First-principles data

formula; system; method; remark; segregation energy from its most stable site in bulk Mo (negative if bound) (most stable site) [eV]
Ni at the Σ19 symmetric tilt GB with boundary plane (116) and tilt axis [1-10] in bcc Mo; solute coverage 1.63 atoms/nm²; PBEsol; the same calculation in r2SCAN missed its lab check; -1.71